DFT results

According to rev-vdW-DF2, AuScAsCl (space group P3m1) (lattice parameters set to AuInAsCl values) (remark: doubtful) has an average DOS within approximately ±0.2 eV of the Fermi level of 0.707 states/eV per atom and an average band velocity magnitude at EF of 1.382 10⁵ m/s.
According to LAK, ordered In0.2Ga0.6Al0.2P (space group R3m) has a reciprocal of the direction-averaged inverse hole effective mass of 0.368 m_e.
At the PBE+U level, Na5MnSbO6 (space group P-31c) shows a total magnetic moment per atom of 0.39 μB per atom.
At the PET-MAD-S 1.6 (machine-learned potential) level, K2Hf2O5 (space group Pnna) (-0.75% biaxial strain in the (001) plane) shows a mean atomic volume of 14.9 Å^3/atom.
According to PBE, Ti3W2VN6 (space group Amm2) (at p = 2 GPa) has an a-axis length of 5.341 Å, a unit-cell edge length b of 2.878 Å, a unit-cell edge length c of 14.94 Å, a ρ of 9.342 g/cm³, a ⟨dNN⟩ of 2.111 Å and a shortest N–neighbor distance in the first coordination shell of 2.091 Å.
According to PBE, Mg2AsBr (space group R-3m) ((10-10) plane strained biaxially by +1%, remaining dimensions unchanged) has a strain energy of 1.312 meV per atom and a half-trace of the in-plane stress tensor (compression negative) of 0.932 GPa.
According to r2SCAN+rVV10, ordered ScIn0.5Ga0.5O3 (space group R3) (+1% biaxial strain parallel to (0001)) has a me* of 0.43 m_e.
At the LDA level, PHF2 (space group P212121) shows a calculated Eg (direct) of 2.918 eV.
According to TPSS, SrNb2C2 (space group P2/m) (-2% biaxial strain parallel to (010)) has an average DOS within approximately ±0.2 eV of the Fermi level of 0.447 states/eV per atom.
According to PBE, BaPb2Sn3O9 (space group P4/mmm) has an a-axis length of 4.148 Å, a unit-cell edge length c of 12.43 Å, a ρ of 8.163 g/cm³, a ⟨dNN⟩ of 2.240 Å, a shortest Sn–neighbor distance in the first coordination shell of 2.056 Å and a d_max from Sn to its first coordination shell of 2.103 Å.
At the SCAN level, Mg2Co3Cu3C2 (space group P-4m2) shows an average DOS within approximately ±0.2 eV of the Fermi level of 0.528 states/eV per atom.
According to LDA, RbBiF4 (space group R-3m) (remark: without LO-TO splitting) has a highest Γ-point phonon frequency of 442 1/cm.
At the MACE-MPA-0 (machine-learned potential) level, rock-salt GeSe (space group Fm-3m) (+3% biaxial strain in the (001) plane, other dimensions held) shows a strain energy of 20.12 meV per atom and a half-trace of the in-plane stress tensor (compression negative) of 4.353 GPa.
According to rSCAN, La5LuO9 (space group R3) (remark: doubtful: it includes the strain energy of another functional's geometry) has a formation energy per atom of -3.75 eV/atom.
According to PBE, an atomically thin sheet of Bi2InSbTe6 has a calculated bandgap of 0.59 eV.
According to rSCAN, willemite-II Si3N4 (space group I-43d) (remark: doubtful: it includes the strain energy of another functional's geometry) has a formation energy per atom of -1.24 eV/atom. In experiments on Si3N4 (β, P63), the formation enthalpy is -827.8 kJ/mol.